DFT results

DD-r²SCANH gives a Sr dopant on a La site in lanthanum indium oxide [No. 194] (1 in 6) (remark: doubtful: the k-mesh, or the interpolation on it, may be too coarse) a computed max. energy gap near E_F of 3.664 eV and a computed gap between the highest occupied and lowest unoccupied levels of 0.487 eV.
HISS predicts that ordered InP0.5As0.25Sb0.25 [No. 25] has a computed max. energy gap near E_F of 0.760 eV and a computed gap between the highest occupied and lowest unoccupied levels of 0.760 eV.